Computed values

Sn2Si2SbPAs2 (#5) / r²SCAN / ⟨d⟩ from the Sn site to its 4 NNs: 2.987 Å
SnCuAu2Te4 (#121) / OFR2 / E_f: -0.09 eV/atom